[HSE06 hybrid DFT] interstitial-type H defect near the boundary of non-crystalline La2O3 on non-crystalline HfO2, 0.7 Å into the amorphous La2O3 from interface 1, bonded to 1 O at charge +1, bonded to 1 Hf + 2 La at charge -1 (remark: one site in one model; not converged with the cell's size; its depth differs with its charge; this method missed its lab check): +1/-1 trap level above the valence band edge of amorphous La2O3 = 2.87 eV, energy from the +1/-1 transition level up to the amorphous La2O3 CBM = 1.85 eV, +1/-1 trap level above the valence band edge of amorphous HfO2 = 3.55 eV, energy from the +1/-1 transition level up to the amorphous HfO2 CBM = 2.00 eV